Computed values

LDA predicts that NbN/AlN (8 ML)/GaN under −1.5% strain with In in plane 3 of the channel (remark: planes in order from the GaN) has a sheet concentration Ns of 21.7 10¹²/cm², a minimum intralayer buckling δ_min of the nitride planes of 0.57 Å, a 2D electron gas depth of 5.56 Å and an intersubband spacing of 1.12 eV.
GGA-PBEsol predicts that HfN on nitride planes Al·Al·Al·Al·Al·Al·Al·Al·Al·Al·Al on GaN at −2% strain, In in channel plane 3 (remark: planes in order from the GaN) has a sheet concentration Ns of 36.0 10¹²/cm², an average potential barrier height of 1.51 eV, a minimum intralayer buckling δ_min of the nitride planes of 0.59 Å, a 2D electron gas depth of 5.63 Å and an intersubband spacing of 1.18 eV.
PBE gives TiC/10 ML AlN/GaN under −1% strain with In in channel plane 2 (remark: planes in order from the GaN) a sheet concentration Ns of 7.14 10¹²/cm², a minimum intralayer buckling δ_min of the nitride planes of 0.60 Å, a 2D electron gas depth of 3.89 Å and an intersubband spacing of 0.876 eV.
LDA gives the TiN/(AlN)_11/GaN structure at ε = +0% with In in atomic plane 5 of the channel (remark: planes in order from the GaN) a sheet concentration Ns of 25.6 10¹²/cm², an average potential barrier height of 1.94 eV, a minimum intralayer buckling δ_min of the nitride planes of 0.55 Å, a 2D electron gas depth of 9.38 Å and an intersubband spacing of 0.838 eV.